DFT results

ilmenite zinc metastannate, Sb atom occupying a Sn lattice site, site fraction 1/8
functional: GGA-PBE
lattice constant a: 5.396 Å
lattice constant c: 14.34 Å
mean distance from the doped site to its 6 nearest neighbours: 2.053 Å
change in volume per atom: 1.000 %

lanthanum iridium arsenide (LaIr₂As₂) (#129)
functional: GGA-PBE
lattice constant a: 4.327 Å
lattice constant c: 10.14 Å
density: 11.78 g/cm³
mean distance to the nearest neighbour: 2.650 Å
shortest distance between two atoms: 2.461 Å